First-principles data

Task: estimate the Boltzmann equation in r2SCAN+rVV10 result for Cs2CdGeSe4 in C2/c.
Answer: relative coherence contribution to the lattice thermal conductivity at room temperature (dispersion-corrected r2SCAN) 40 %, lattice thermal conductivity anisotropy ratio κ$_{max}$/κ$_{min}$ at room temperature (BTE, r2SCAN) 1.35, r2SCAN BTE phonon thermal conductivity κ$_{ph}$ in the direction of poorest heat conduction at room temperature 0.27 W m⁻¹ K⁻¹, mean relative phonon linewidth at room temperature (dispersion-corrected r2SCAN) 4.8 % and average lattice thermal conductivity at room temperature from the Boltzmann transport equation with r2SCAN 0.32 W m⁻¹ K⁻¹

Q: What does an optimally tuned hybrid with spin-orbit coupling give for RuMo$_{2}$Se$_{4}$ (ruthenium molybdenum selenide) in P$\bar{1}$, no. 2?
A: The calculated bandgap energy is 0.7 eV.
As measured, RuMo2Se4 (Chevrel phase, R-3) has a band gap of 1.3 eV.

Task: estimate the r2SCANh result for ScNb3O6 in R-3.
Answer: highest magnetic moment on any atom 0.14 μ_B and magnetic polarization J 0.00 T

Task: estimate the r2SCAN, Reuss's bound at 300 K result for Li$_{4}$Nd$_{3}$Ge$_{4}$ (lithium neodymium germanide) in Immm, no. 71.
Answer: bulk modulus (Reuss bound) at room temperature calculated with r²SCAN 57.1 GPa